First-principles data

r²SCAN run on CuGaW2O8 in C2/c, #15, substitutional Sn on the Ga site (Sn(Ga)), 1-in-4 replacement finished: substitution energy = 2.02 eV
r2SCAN+SOC run on ordered Zr0.5Ti0.5Te2 in P2/m, #10, substitutional Na on the Ti site (Na(Ti)), 1-in-4 replacement finished: density of states within about 0.4 eV of the Fermi level = 0.370 states/eV per atom
GGA-PBEsol run on ε-FeSi in P2_13, #198, substitutional vanadium on the Fe site, 1-in-16 replacement finished: lattice constant a = 4.423 Å, mean distance from the doped site to its 13 nearest neighbours = 2.552 Å, change in volume per atom = 1.342 %
HSE06 run on Rh3Pt (0001) in P6_3/mmc, #194, 8.8 Å thick finished: computed band gap = 0.00 eV
r²SCAN run on LaPtBi (11-20) in P6_3mc, #186, 7.1 Å thick finished: electron affinity = 3.54 eV
GAM run on Sr2Au4AgSn3 in P-4m2, neutral Au-on-Sn antisite (4-fold site), 30-atom cell, from the pure elements (remark: doubtful: it includes the strain energy of another functional's geometry) finished: defect formation energy = 0.18 eV
LDA run on TaSn2 in P3212 finished: density of states within about 0.4 eV of the Fermi level = 0.435 states/eV per atom
HSE06 run on Zr2In9 in P-3m1, #164, substitutional Nb on the Zr site (Nb(Zr)), 1-in-6 replacement finished: density of states within about 0.4 eV of the Fermi level = 0.350 states/eV per atom
r²SCAN run on ScGeTaO6 in P4_2nm, #102 finished: computed band gap = 2.91 eV
r2SCAN+D3(BJ) run on ordered PtSe1.2Te0.8 in P3m1, #156, substitutional P on the Se site (P(Se)) (site 4 of 6), 1-in-18 replacement finished: lattice constant a = 3.869 Å, lattice constant c = 25.43 Å, mean distance from the doped site to its 3 nearest neighbours = 2.422 Å, change in volume per atom = -0.867 %
GGA-PBEsol run on UFe2Si2 in I4/mmm, (100) surface, 3.9 Å film finished: largest spin moment on one atom = 0.000 μB
EV93 run on Sr3AuSn3 in P-1, #2, neutral vacancy on the Sr sublattice (V(Sr)) (7-fold site), 28 atoms per supercell finished: density of states within about 0.4 eV of the Fermi level = 0.402 states/eV per atom
HSE06 run on Ba2OHI (100) in C2/m, #12, 12.2 Å thick finished: surface energy = 0.30 J/m2
MS-B86bl run on FePdAl2 in P4/mmm, Si substituting for Al, 1 in 16 finished: density of states within about 0.4 eV of the Fermi level = 0.246 states/eV per atom
r2SCAN+SOC run on Ti6Ru5Ir in Immm, (001) surface, 6.5 Å film finished: density of states within about 0.2 eV of the Fermi level = 0.720 states/eV per atom
LDA run on YNiB4 in I4/mmm, #139 finished: density of states within about 0.4 eV of the Fermi level = 0.261 states/eV per atom
OFR2 run on MnAu2Al in P6_3/mmc, #194, neutral Al on the Mn site (Al(Mn)), 32 atoms per supercell, pure elements as reference (remark: doubtful: it includes the strain energy of another functional's geometry) finished: defect formation energy = -0.02 eV
GGA-PBEsol run on Zr2ZnSi in C2, #5, substitutional Nb on the Zr site (Nb(Zr)) (next to 3 Si and 4 Zn), 1-in-14 replacement finished: substitution energy = 0.66 eV
r2SCAN+SOC run on Hf2InB2 (110) in Cmmm, #65, 9.1 Å thick finished: work function = 3.68 eV
GGA-PBEsol run on TiNbCAs in P-3m1 finished: density of states within about 0.4 eV of the Fermi level = 0.287 states/eV per atom
HSE06 run on ordered W1.5Mo1.5Ni in P4mm, #99, neutral vacancy on the W sublattice (V(W)) (next to 4 Mo, 4 Ni and 4 W), 32 atoms per supercell finished: density of states within about 0.4 eV of the Fermi level = 0.677 states/eV per atom
MVS run on ilmenite-type ZnSiO3, substitutional Ir on the Si site (Ir(Si)), 1-in-8 replacement finished: net spin moment of the cell = 1.002 μB, largest spin moment on one atom = 0.609 μB
r2SCAN+SOC run on Ca4NBiSe in Cmcm, #63, neutral vacancy on the Ca sublattice (V(Ca)) (site 3 of 3), 28 atoms per supercell, pure elements as reference (remark: doubtful: it includes the strain energy of another functional's geometry) finished: defect formation energy = 3.75 eV
HSE06 run on RbKS (110) in Pnma, #62, 10.6 Å thick finished: surface energy = 0.30 J/m2
GGA-PBEsol run on Ti2NbFe in Cmmm finished: volume = 14.7 Å³/atom
r²SCAN run on cubic perovskite RbMgCl3, substitutional Pb on the Mg site (Pb(Mg)), 1-in-7 replacement finished: lattice constant a = 5.099 Å, mean distance from the doped site to its 6 nearest neighbours = 2.780 Å, change in volume per atom = 5.716 %
GGA-PBEsol run on MgCdZn6O8 in P3m1, #156, neutral vacancy on the O sublattice (V(O)) (site 4 of 4), 32 atoms per supercell, pure elements as reference finished: defect formation energy = 3.31 eV
GGA-PBEsol run on MgIrCu2 in P4/mmm, #123, neutral vacancy on the Ir sublattice (V(Ir)), 32 atoms per supercell finished: density of states within about 0.4 eV of the Fermi level = 0.473 states/eV per atom
HSE06 run on Ag2Cd4InGaSe8 in Amm2, #38 finished: mean distance from In to its 4 nearest neighbours = 2.586 Å
CHGNet 0.3.0+D3(BJ) (machine-learned potential) run on LaNiO6I in P312, #149 finished: shear modulus (Hill average) = 33.93 GPa, Young's modulus (Hill average) = 93.50 GPa, elastic constant C11 = 187.9 GPa, elastic constant C12 = 119.7 GPa, elastic constant C13 = 101.2 GPa, elastic constant C33 = 146.8 GPa
GGA-PBEsol run on Hf6PtBi in Pm-3, #200, neutral vacancy on the Pt sublattice (V(Pt)), 32 atoms per supercell finished: density of states within about 0.4 eV of the Fermi level = 0.881 states/eV per atom
PET-MAD-S 1.6 (machine-learned potential) run on ScZrRuIn in P4mm, #99 (remark: without LO-TO splitting) finished: top optical phonon = 248 cm-1